Computed values

When one NO molecule in F-doped silicon oxide (SiOF) with 7 at.% F (amorphous Si₃₆F₈O₆₈ model) (diffusion bottleneck in a single cell, its center 2.49 Å from the closest atom of the guest-free glass, closest contact d(N–F) = 2.58 Å) is calculated with transition-state theory on r2SCAN+rVV10 (remark: not checked against measurements; the glass is a bond-switching model; the search can miss sites where the gas takes an electron or reacts; uncertain by an order of magnitude or more; a real film may be far more permeable), the log_10 of the 25 °C dilute-gas permeability through that cell, expressed in mol s⁻¹ m⁻¹ Pa⁻¹ is -15.4, the log_10 of the 200 °C dilute-gas permeability through that cell, expressed in mol s⁻¹ m⁻¹ Pa⁻¹ is -15.2, the log_10 of the 400 °C dilute-gas permeability through that cell, expressed in mol s⁻¹ m⁻¹ Pa⁻¹ is -15.0 and the log_10 of the 900 °C dilute-gas permeability through that cell, expressed in mol s⁻¹ m⁻¹ Pa⁻¹ is -14.7.